DFT results

1. Gd2BiO2 (space group I4/mmm): GGA-PBEsol density of states N(E) averaged over approximately E_F ± 0.4 eV 0.148 states/eV per atom, DOS spin polarization near E_F -15.50 %, maximum local spin moment 6.827 μ_B
2. BaSrPd2Ga2 (space group P-3m1), Si substituting for Ga, 1 in 8: GGA-PBEsol density of states N(E) averaged over approximately E_F ± 0.4 eV 0.720 states/eV per atom
3. monoclinic Pd3Ag2Al (space group #12), Pb dopant on an Al site (Pb_{Al}), 1 out of 6: mBEEF density of states N(E) averaged over approximately E_F ± 0.4 eV 0.272 states/eV per atom
4. Cr2TiTa2C5 (space group R3m), V substituting for Ti, 1 in 4: MS-PBEl (remark: not the ground state) density of states N(E) averaged over approximately E_F ± 0.4 eV 0.327 states/eV per atom, DOS spin polarization near E_F 24.55 %, total magnetization of the cell 18.14 μ_B, maximum local spin moment 2.359 μ_B
5. cubic K2ZrTaO6 (space group #225), neutral N interstitial (N_{i}), 30-atom host supercell: r²SCAN density of states N(E) averaged over approximately E_F ± 0.4 eV 0.086 states/eV per atom
6. hexagonal Zr3Fe2CoGa3 (space group #174): GGA-PBEsol density of states N(E) averaged over approximately E_F ± 0.4 eV 0.866 states/eV per atom, enthalpy of mixing ΔH_mix from the P-62m end members ZrCoGa and ZrFeGa -0.641 meV/atom
7. tetragonal AgCu2Cl4 (space group #111), neutral Cu-site vacancy (V_{Cu}), 28-atom host supercell: HSE (remark: doubtful: the cells may be in different spin or electronic states, so their differences needn't come from the stated change) density of states N(E) averaged over approximately E_F ± 0.4 eV 0.147 states/eV per atom, DOS spin polarization near E_F -65.02 %, maximum local spin moment 0.654 μ_B
8. tetragonal Y2NiAl (space group #123): LDA density of states N(E) averaged over approximately E_F ± 0.4 eV 0.656 states/eV per atom